Calculated properties

We ran HSE06 (partly with r2SCAN force constants) + T-matrix and Boltzmann transport on indium-site scandium (Sc_In) in bixbyite indium(III) oxide (1 × 10²⁰ cm⁻³ defects in the +2 charge state on C2 indium sites, excluding phonon scattering by free carriers) (remark: the same calculation in r2SCAN missed its lab check on dopants that give free carriers) and found that its mean phonon-defect scattering rate from the mass change alone (0.5 THz) is 0.0053 ns⁻¹, its mean phonon-defect scattering rate from the mass change alone (1 THz) is 0.081 ns⁻¹, its mean phonon-defect scattering rate from the mass change alone (1.5 THz) is 0.40 ns⁻¹, its mean phonon-defect scattering rate from the mass change alone (2 THz) is 1.2 ns⁻¹, its mean phonon-defect scattering rate from the mass change alone (3 THz) is 6.6 ns⁻¹ and its mean phonon-defect scattering rate from the mass change alone (4 THz) is 26 ns⁻¹.